DFT results

formula  space group  case  theory  C nearest-neighbour distance at the dislocation core (q = 0) [Å]  Löwdin Q(C), core site, charge state 0 [e]  Hirshfeld moment on the C atom at the dislocation core (q = 0) [μ_B]  lowest-energy site to core center distance (q = 0) [Å]  excess Voronoi volume of its most stable site in the clean dislocation core, for charge state 0 [%]
As1 Ga1  F-43m, No. 216  substitutional C on the Ga site at the Ga core of the undissociated 60° dislocation, Burgers vector 1/2⟨110⟩, line along ⟨110⟩, glide plane (111), core structure: glide set, with a 5/7 ring and a single period, one defect per 16.0 Å of line  DFT-r2SCAN  1.95  -0.53  0.55  1.2  16.6